{"compound": "Ru(0001), with a quarter layer of O in hcp hollows (2×2)", "system": "surface Ru atom (bonded to 9 Ru, and to C of the adsorbate; 1.2 Å below the adsorbate-free surface's top heavy atom) beside intact adsorbed HCHO, coverage 0.99 per nm²", "method": "r²SCAN ΔSCF on r²SCAN+rVV10 geometries", "Ru 3d5/2 core-level binding energy relative to EF (calibrated against one experimental peak) [eV]": 279.48, "Ru 3d5/2 binding energy shift relative to the substrate peak [eV]": -0.51, "Ru 3d5/2 BE shift from the substrate line (initial-state part only) [eV]": -0.50, "final-state term of ΔEB(Ru 3d5/2) relative to the substrate peak [eV]": -0.01}
{"compound": "clean RuAl(110) slab", "system": "surface Ru atom (bonded to 6 Al and 4 Ru, and to Cl of the adsorbate; 0.2 Å above the adsorbate-free surface's top heavy atom; one of 4 alike) beside intact adsorbed HfCl4, coverage 1.00 × 10¹⁴ cm⁻²", "method": "RPBE ΔSCF on r²SCAN+rVV10 geometries", "remark": "its lab check passed, but had no case like this; its calibration, in a metal, may not carry over; at best metastable, as a reacted form is lower", "Ru 3d5/2 core-level binding energy relative to EF (calibrated against one experimental peak) [eV]": 278.88}